First-principles data

r2SCAN+rVV10 run on (2×2) phase of fcc-site O on Ir(111) at 1/4 ML coverage, surface Ir atom (bonded to O and 9 Ir, and to Ge of the adsorbate; 1.1 Å below the adsorbate-free surface's top heavy atom; one of 2 alike) beside reacted GeH4 (split into GeH2 (on Ir) and 2 × H (on Ir)), areal coverage of 0.98 per square nanometer (remark: other products may be lower) finished: d(Ir–O) = 2.06 angstrom, shortest Ir–Ir bond = 2.65 angstrom, longest Ir–Ir bond length = 2.84 angstrom, d(Ir–Ge_ads) = 2.44 angstrom